{"formula": "silicon dioxide (SiO2)", "sg": "P21", "xc": "r²SCAN", "net magnetization [Bohr magnetons per atom]": 0.00}
{"formula": "Sc3Hf3Os4Ir2", "sg": "Pmm2", "xc": "r²SCAN", "net magnetization [Bohr magnetons per atom]": 0.00}
{"formula": "Mg2Ga2Sb2TeSe", "sg": "Pm", "xc": "r2SCAN+rVV10", "net magnetization [Bohr magnetons per atom]": 0.00}
{"formula": "Y2MoRuB4", "sg": "Pmn21", "xc": "r²SCAN", "net magnetization [Bohr magnetons per atom]": 0.00}
{"formula": "RhIr4", "sg": "R-3m", "xc": "r²SCAN", "net magnetization [Bohr magnetons per atom]": 0.00}
{"formula": "BeB2ON2", "sg": "Cmc21", "xc": "r²SCAN", "net magnetization [Bohr magnetons per atom]": 0.00}
{"formula": "CsSb2O6", "sg": "Fd-3m", "xc": "r2SCAN+rVV10", "net magnetization [Bohr magnetons per atom]": 0.11}
{"formula": "tin antimonide (SnSb)", "sg": "P63/mmc", "xc": "r²SCAN", "net magnetization [Bohr magnetons per atom]": 0.00}
{"formula": "SiPCl", "sg": "P3m1", "xc": "r²SCAN", "net magnetization [Bohr magnetons per atom]": 0.00}
{"formula": "CaNd3Te4", "sg": "I4/mmm", "xc": "r²SCAN", "remark": "4f moments left out", "net magnetization [Bohr magnetons per atom]": 0.00}
{"formula": "CuSeS", "sg": "P213", "xc": "r2SCAN+rVV10", "net magnetization [Bohr magnetons per atom]": 0.00}
{"formula": "SrBi4Ta2O11Te", "sg": "Pmc21", "xc": "revTPSS", "net magnetization [Bohr magnetons per atom]": 0.00}
{"formula": "Mo5NiSi2", "sg": "P-4m2", "xc": "r²SCAN", "net magnetization [Bohr magnetons per atom]": 0.00}
{"formula": "NaCuAl2Te4", "sg": "C2", "xc": "r2SCAN+rVV10", "net magnetization [Bohr magnetons per atom]": 0.00}
{"formula": "BaNi2P8", "sg": "Imm2", "xc": "r²SCAN", "net magnetization [Bohr magnetons per atom]": 0.00}
{"formula": "GeSi15C16", "sg": "P-42m", "xc": "HSE", "net magnetization [Bohr magnetons per atom]": 0.00}